{"formula": "O as an interstitial at the interface of NiSi(010) on Si(001)", "case": "1.69×10¹⁴ per cm²", "xc": "HSE06", "remark": "another sort of site lies lower; an idealized interface; the same calculation in r2SCAN failed its lab check", "E(interstitial in Si interior) − E(main interface site) [eV]": 0.39, "energy change on moving from the main interface site to an interstitial site in the interface [eV]": 0.00, "energy of the interstitial configuration in the interior of the NiSi layer, measured from the primary interface site [eV]": 3.12}
{"formula": "Tl substituting for Ge or Si at the Si₀.₇₅Ge₀.₂₅/Si(001) heterointerface", "case": "incorporated dose: 1.69x10^14 at/cm2", "xc": "r2SCAN", "remark": "the alloy is an ordered stand-in", "energy for Ge-site substitution in the second Si₀.₇₅Ge₀.₂₅ atomic layer with respect to the main interfacial site [eV]": 0.05, "energy for Si-site substitution in the second Si₀.₇₅Ge₀.₂₅ atomic layer with respect to the main interfacial site [eV]": 0.00, "energy at the Si site in bulk Si₀.₇₅Ge₀.₂₅ relative to the main interface site [eV]": -0.05}
{"formula": "Ge substituting for Si at the C54-TiSi₂(010)/Si(001) interface", "case": "incorporated dose: 1.35x10^14 at/cm2", "xc": "r2SCAN", "remark": "the contact is strongly strained; an idealized interface; this method failed its lab check", "energy change on moving the impurity from the main interface site to a substitutional site in the silicon interior [eV]": 0.11, "energy at the substitutional site in the seventh Si atomic layer relative to the main interface site [eV]": 0.10, "E_rel (substitutional, Si atomic layer 3, main interface site = 0) [eV]": 0.10, "dopant energy on the Si lattice site in the second Si atomic layer from the interface, relative to the primary interface site [eV]": 0.00, "energy with respect to the main interfacial site when replacing Si in the first atomic layer of silicon [eV]": 0.13, "relative substitution energy, Si site, C54-TiSi₂ bulk, vs. main interface site [eV]": 0.28}
{"formula": "CoSi₂/Si(001) contact with a half-occupied Co interface layer and Sb dopant atoms on interfacial Si sites", "case": "incorporated dose: 1.69x10^14 at/cm2", "xc": "r2SCAN", "remark": "the contact is strongly strained; an idealized interface; this method failed its lab check", "energy at the Si site in bulk CoSi₂ relative to the main interface site [eV]": 1.31}
{"formula": "S substituting for Ge or Si at the Ge/Si(001) heterointerface", "case": "incorporated dose: 1.69x10^14 at/cm2", "xc": "HSE06", "energy change on moving the impurity from the main interface site to a substitutional site in the silicon interior [eV]": -0.01, "E_rel (substitutional, Si atomic layer 3, main interface site = 0) [eV]": 0.00, "dopant energy on the Ge lattice site in the second Ge atomic layer from the interface, relative to the primary interface site [eV]": -0.01, "energy change on moving the impurity from the main interface site to a substitutional site in the germanium interior [eV]": -0.01}
{"formula": "silver contact on silicon, Ag(111)/Si(111), with arsenic replacing silicon at the interface", "case": "incorporated dose: 1.95x10^14 at/cm2", "xc": "r2SCAN", "remark": "an idealized interface; this method failed its lab check", "energy change on moving the impurity from the main interface site to a substitutional site in the silicon interior [eV]": 0.96, "substitutional dopant energy in the sixth silicon atomic layer from the interface, referenced to the primary interface site [eV]": 0.79, "E_rel (substitutional, Si atomic layer 3, main interface site = 0) [eV]": 0.45, "dopant energy on the Si lattice site in the second Si atomic layer from the interface, relative to the primary interface site [eV]": 0.36, "energy with respect to the main interfacial site when replacing Si in the first atomic layer of silicon [eV]": 0.00, "energy change on moving the impurity from the main interface site to a substitutional site in the silver interior [eV]": 1.05}
{"formula": "InAs on (001) GaSb with Mn substitution for Ga at the interface", "case": "incorporated dose: 1.33x10^14 at/cm2", "xc": "HSE06", "energy at the Ga site in bulk GaSb relative to the main interface site [eV]": 0.02, "energy with respect to the main interfacial site when substituting for gallium in the fourth atomic layer of GaSb [eV]": 0.02, "energy for Ga-site substitution in the second GaSb atomic layer with respect to the main interfacial site [eV]": 0.00}
{"formula": "Zn substituting for Ga or In at the In₀.₂₅Ga₀.₇₅N/GaN(0001) interface", "case": "incorporated dose: 2.85x10^14 at/cm2", "xc": "r2SCAN", "energy at the Ga site in bulk GaN relative to the main interface site [eV]": 0.09, "E(Ga site, 5th atomic layer of GaN) − E(main interface site) [eV]": 0.09, "ΔE vs. main interface site (Ga site, 3rd atomic layer of GaN) [eV]": 0.07, "energy change on moving the impurity from the main interface site to the Ga site in the first atomic layer of GaN [eV]": 0.02, "energy for In-site substitution in the second In₀.₂₅Ga₀.₇₅N atomic layer with respect to the main interfacial site [eV]": 0.03, "energy for Ga-site substitution in the second In₀.₂₅Ga₀.₇₅N atomic layer with respect to the main interfacial site [eV]": 0.00}
{"formula": "Ge in place of Si at the interface of TiSi(111) on Si(001)", "case": "1.12×10¹⁴ per cm²", "xc": "r2SCAN", "remark": "an idealized interface; this method failed its lab check", "energy change on moving the impurity from the main interface site to a substitutional site in the silicon interior [eV]": 0.12, "energy at the substitutional site in the seventh Si atomic layer relative to the main interface site [eV]": 0.10, "E_rel (substitutional, Si atomic layer 3, main interface site = 0) [eV]": 0.07, "dopant energy on the Si lattice site in the second Si atomic layer from the interface, relative to the primary interface site [eV]": 0.05, "energy with respect to the main interfacial site when replacing Si in the first atomic layer of silicon [eV]": 0.00, "energy at the Si site in bulk TiSi relative to the main interface site [eV]": 0.45}
{"formula": "Be in place of Ge or Si at the interface of Si on Si0.75Ge0.25(001)", "case": "1.66×10¹⁴ per cm²", "xc": "r2SCAN", "remark": "the alloy is an ordered stand-in", "energy change on moving the impurity from the main interface site to the Si site in the first atomic layer of Si₀.₇₅Ge₀.₂₅ [eV]": 0.07, "energy change on moving the impurity from the main interface site to a substitutional site in the silicon interior [eV]": 0.29}
{"formula": "Si→In substitution at the TiSi(001)/Si(111) junction interface", "case": "incorporated dose: 1.95x10^14 at/cm2", "xc": "r2SCAN", "remark": "a nearly equal site gives another shift; the contact is strongly strained; an idealized interface; this method failed its lab check", "energy at the Si site in bulk TiSi relative to the main interface site [eV]": 0.96}
{"formula": "interstitial H at the C54-TiSi₂(311)/Si(111) interface", "case": "incorporated dose: 1.3x10^14 at/cm2", "xc": "HSE06", "remark": "the contact is strongly strained; an idealized interface; the same calculation in r2SCAN failed its lab check", "E(interstitial in Si interior) − E(main interface site) [eV]": 1.56, "energy change on moving from the main interface site to an interstitial site in the interface [eV]": 0.00, "interstitial impurity energy in bulk C54-TiSi₂ relative to the main interface site [eV]": 0.24}